According to HISS, H interstitial adjacent to the In-terminated InAs(001)/Al₂O₃ interface (0.1 Å into the amorphous Al2O3 from interface 2, the lower cation-terminated (001) face of InAs against Al2O3, bonded to 1 O at charge +1, bonded to 1 O at charge -1) (remark: one site in one model; shallow levels aren't counted; includes a wider rearrangement of the stack) has an equilibrium defect charge state across the full band gap of InAs of 1 e.